First-principles data

We ran revTPSS on orthorhombic Mg₅SeS₂Te₂ in #44 (remark: doubtful: it includes the strain energy of another functional's geometry) and found that its Mg₅Se₃Te₂–Mg₅S₃Te₂ mixing energy (Imm2 endmembers as reference) is 1.202 meV/atom.